Calculated properties

amorphous In-Ga-Zn oxide (In:Ga:Zn = 1:4:1), O atom (bonded to 2 In and 1 Ga; 2.65 Å from the defect) at an O vacancy holding two H (charge +2; as one H on metal and a hydroxyl; the missing O was bonded to 3 Ga; nearest metals Ga at 1.5 Å, Zn at 2.9 Å, Ga at 3.0 Å, Ga at 3.0 Å and Ga at 3.0 Å) / LAK on r2SCAN geometries (remark: such values missed their lab check; a learned potential made the glass; includes a lasting rearrangement of the glass) / quadrupole coupling C_Q of ¹⁷O 4.71 MHz
amorphous In-Zn mixed oxide with a molar In-to-Zn ratio of 5:1, O atom (bonded to 3 In and 1 Zn; 3.74 Å from the defect) at interstitial H (charge -1; as H on metal; nearest metals In at 1.8 Å, Zn at 1.9 Å, In at 2.8 Å, Zn at 2.9 Å and In at 2.9 Å) / HSE06 on r2SCAN geometries (remark: such values missed their lab check; a learned potential made the glass; usually not the lowest form at this charge) / quadrupole coupling C_Q of ¹⁷O -1.95 MHz
amorphous Ga-Zn mixed oxide with a molar Ga-to-Zn ratio of 1:2, O atom (bonded to 2 Ga and 1 Zn at 1.80 to 1.98 Å), non-defective cell, melt-quench realization 3 / r²SCAN (remark: such values missed their lab check; a learned potential made the glass) / quadrupole coupling C_Q of ¹⁷O 4.32 MHz / field-gradient asymmetry η 0.87
amorphous In-Zn oxide (In:Zn = 2:1), O atom (bonded to 2 In and 2 Zn at 2.01 to 2.42 Å), defect-free, quenched sample 8 / HSE06 on r2SCAN geometries (remark: such values missed their lab check; a learned potential made the glass) / quadrupole coupling C_Q of ¹⁷O -2.59 MHz
non-crystalline In–Ga–Zn oxide with [In]:[Ga]:[Zn] = 3:2:1, O atom (bonded to 3 In at 2.10 to 2.22 Å), non-defective cell, melt-quench realization 8 / r²SCAN (remark: such values missed their lab check; a learned potential made the glass) / quadrupole coupling C_Q of ¹⁷O -4.71 MHz / field-gradient asymmetry η 0.82
amorphous In-Zn mixed oxide with a molar In-to-Zn ratio of 1:5, O atom (bonded to 4 Zn at 1.93 to 1.99 Å), non-defective cell, melt-quench realization 6 / r²SCAN (remark: such values missed their lab check; a learned potential made the glass) / quadrupole coupling C_Q of ¹⁷O 3.54 MHz / field-gradient asymmetry η 0.54
amorphous In-Ga mixed oxide with a molar In-to-Ga ratio of 1:5, O atom (bonded to 3 Ga; 3.02 Å from the defect) at an O vacancy (charge 0; the missing O was bonded to 3 Ga; nearest metals Ga at 1.5 Å, Ga at 1.8 Å, Ga at 2.4 Å, Ga at 2.9 Å and In at 3.6 Å) / r²SCAN (remark: such values missed their lab check; a learned potential made the glass) / quadrupole coupling C_Q of ¹⁷O 4.84 MHz / field-gradient asymmetry η 0.45
non-crystalline In–Ga–Zn oxide with [In]:[Ga]:[Zn] = 2:3:1, O atom (of a hydroxyl; neighbours Ga at 1.94 Å (which has 5 O), Zn at 2.04 Å (6 O); H at 0.981 Å; 0.98 Å from the defect) at interstitial H (charge -1; as a hydroxyl; nearest metals Ga at 2.4 Å, Zn at 2.6 Å, In at 2.8 Å, Ga at 3.0 Å and Ga at 3.1 Å) / r²SCAN (remark: such values missed their lab check; a learned potential made the glass; metals trap two of the electrons, and in HSE06 such forms are almost never as stable as charge +1; includes a lasting rearrangement of the glass) / quadrupole coupling C_Q of ¹⁷O -5.48 MHz / field-gradient asymmetry η 0.59
amorphous Ga-Zn mixed oxide with a molar Ga-to-Zn ratio of 5:1, O atom (bonded to 3 Ga; 2.73 Å from the defect) (the higher in coupling of 2 such) at an O vacancy with one H 2.9 Å away (charge -1; as H on metal; the missing O was bonded to 3 Ga; the metals nearest to the vacant site are Ga at 1.5 Å, Ga at 1.6 Å, Ga at 2.1 Å, Ga at 3.1 Å and Ga at 3.5 Å) / LAK on r2SCAN geometries (remark: such values missed their lab check; a learned potential made the glass; metals trap two of the electrons) / quadrupole coupling C_Q of ¹⁷O 5.43 MHz
amorphous In-Ga mixed oxide with a molar In-to-Ga ratio of 1:2, O atom (bonded to 3 In at 2.03 to 2.20 Å), non-defective cell, melt-quench realization 7 / HSE06 on r2SCAN geometries (remark: such values missed their lab check; a learned potential made the glass) / quadrupole coupling C_Q of ¹⁷O 5.86 MHz
amorphous In-Ga-Zn oxide (In:Ga:Zn = 2:1:3), O atom (bonded to 1 In and 3 Zn at 1.92 to 2.20 Å), defect-free, quenched sample 4 / r²SCAN (remark: such values missed their lab check; a learned potential made the glass) / quadrupole coupling C_Q of ¹⁷O 1.79 MHz / field-gradient asymmetry η 0.28
amorphous Ga-Zn oxide (Ga:Zn = 1:1), O atom (bonded to 1 Ga and 3 Zn; 3.44 Å from the defect) at an O vacancy (charge 0; the missing O was bonded to 2 Ga and 1 Zn; nearest metals Ga at 1.4 Å, Zn at 1.9 Å, Ga at 2.0 Å, Ga at 3.3 Å and Ga at 3.4 Å) / r²SCAN (remark: such values missed their lab check; a learned potential made the glass) / quadrupole coupling C_Q of ¹⁷O 2.15 MHz / field-gradient asymmetry η 0.23
amorphous In-Ga mixed oxide with a molar In-to-Ga ratio of 2:1, O atom (bonded to 3 In; 2.44 Å from the defect) at interstitial H (charge -1; as a hydroxyl; nearest metals In at 2.6 Å, In at 2.6 Å, In at 2.8 Å, In at 2.9 Å and In at 3.3 Å) / HSE06 on r2SCAN geometries (remark: such values missed their lab check; a learned potential made the glass; metals trap two of the electrons, and in HSE06 such forms are almost never as stable as charge +1) / quadrupole coupling C_Q of ¹⁷O 4.27 MHz
amorphous Ga-Zn mixed oxide with a molar Ga-to-Zn ratio of 2:1, O atom (bonded to 2 Ga and 1 Zn; 3.13 Å from the defect) at an O vacancy holding one H (charge -1; as H on metal; the missing O was bonded to 2 Ga and 1 Zn; nearest metals Ga at 1.4 Å, Zn at 1.8 Å, Ga at 2.2 Å, Ga at 3.1 Å and Ga at 3.2 Å) / r²SCAN (remark: such values missed their lab check; a learned potential made the glass; metals trap two of the electrons) / quadrupole coupling C_Q of ¹⁷O 4.16 MHz / field-gradient asymmetry η 0.19
low-density amorphous InGaZnO$_{4}$ (5.53 g/cm³), O atom (bonded to 1 In and 2 Ga; 3.82 Å from the defect) at two interstitial H from a split H2 (charge 0; as one H on metal and a hydroxyl; the metals nearest to either H are Zn at 1.7 Å, Zn at 1.7 Å, Zn at 2.3 Å, Ga at 2.4 Å and Ga at 2.6 Å) / LAK on r2SCAN geometries (remark: such values missed their lab check; a learned potential made the glass) / quadrupole coupling C_Q of ¹⁷O 5.06 MHz